Simulation summary

Formula  Case  Theory  Remark  Result
the 180° domain wall on (11-20) in wurtzite GaN  the armchair inversion boundary, at +2% biaxial strain across the polar axis  r2SCAN+rVV10  -  ⟨d(Ga)⟩ in the domain interior 1.964 angstrom; lav(Ga), domain wall 1.960 angstrom; ⟨d(Ga)⟩, saddle point of wall motion 1.974 angstrom
180° DW on (11-20) in wurtzite-type Ga₀.₅₆₇Sc₀.₄₃₃N  armchair domain wall, single random-alloy snapshot (240 sites)  r2SCAN+rVV10  -  ⟨d(Ga)⟩ in the domain interior 1.966 angstrom; ⟨d(Sc)⟩ in the domain interior 2.082 angstrom; lav(Ga), domain wall 1.964 angstrom; lav(Sc), domain wall 2.083 angstrom
perovskite cell of 8 SrTiO₃ units with co-substitution of 4 Sr by La and 4 Ti by Ga  single stress-free SQS cell, P1  r2SCAN+rVV10  not checked against measurements  mean Ga–X distance (X = bonded atom) 1.976 angstrom; smallest nearest-neighbor distance around Ga 1.947 angstrom; effective CN of Ga atoms 6; largest Ga displacement magnitude u_max from ideal positions 0.02 angstrom; largest O displacement magnitude u_max from ideal positions 0.35 angstrom
perovskite CaTiO3 with 1 Ga for Ti and 1 Nb for Ti in 8 formula units  lowest arrangement found, stress-free, space group P1  r2SCAN+rVV10  not checked against measurements  mean Ga–X distance (X = bonded atom) 1.984 angstrom; smallest nearest-neighbor distance around Ga 1.973 angstrom; effective CN of Ga atoms 6; largest Ga displacement magnitude u_max from ideal positions 0.01 angstrom; largest O displacement magnitude u_max from ideal positions 0.50 angstrom
180° DW on (10-10) in wurtzite-type Al₀.₃₃₃Ga₀.₆₆₇N  IDB* zigzag inversion boundary, a single random decoration of 216 lattice sites  r2SCAN+rVV10  -  ⟨d(Ga)⟩ in the domain interior 1.943 angstrom; ⟨d(Al)⟩ in the domain interior 1.893 angstrom; lav(Ga), domain wall 1.936 angstrom; lav(Al), domain wall 1.888 angstrom
alpha-PbO₂-type polymorph of TiO₂ with 2 gallium and 2 antimony co-substituted for titanium in every 8 formula units  lowest-energy arrangement identified, zero stress, space group C2/c  r2SCAN+rVV10  not checked against measurements; the α-PbO2-type cell's phonons weren't tested  mean Ga–X distance (X = bonded atom) 1.983 angstrom; effective CN of Ga atoms 5.8; mean Ti–X distance (X = bonded atom) 1.949 angstrom; effective CN of Ti atoms 5.8; mean Sb–X distance (X = bonded atom) 1.984 angstrom; effective CN of Sb atoms 6
rutile-structured TiO₂ with 2 gallium substituted for titanium and 1 missing oxygen atom per 8 formula units  lowest-energy config. found, fully strained (101) epi film on RuO₂, SG P1  r2SCAN+rVV10  not checked against measurements; for one orientation of the dopants  mean Ga–X distance (X = bonded atom) 1.914 angstrom; smallest nearest-neighbor distance around Ga 1.869 angstrom; effective CN of Ga atoms 5; largest Ga displacement magnitude u_max from ideal positions 0.35 angstrom; mean Ti–X distance (X = bonded atom) 1.934 angstrom; smallest nearest-neighbor distance around Ti 1.747 angstrom
180° DW on (10-10) in wurtzite-type Ga₀.₇₅₀Y₀.₂₅₀N  IDB* zigzag inversion boundary, a single random decoration of 216 lattice sites  r2SCAN+rVV10  -  ⟨d(Ga)⟩ in the domain interior 1.971 angstrom; ⟨d(Y)⟩ in the domain interior 2.255 angstrom; lav(Ga), domain wall 1.963 angstrom; lav(Y), domain wall 2.266 angstrom